Compound, Case, Method, Remark, Solution energy (taking up wurtzite BeO and giving off rutile TiO2) [eV per Be], Change in the vacuum level difference across the slab relative to the undoped slab (surface closer to the dopants minus surface farther away) [eV]
"anatase TiO2 (101) (bulk I41/amd, free-standing slab, 6 cation layers)", "2×1 cell, bare faces, 1 beryllium in place of titanium and 1 oxygen vacancy per 39 Å² cell, dopants in the first cation layer from the surface", r2SCAN on r2SCAN+rVV10 geometries, not checked against measurements, 1.331, 0.14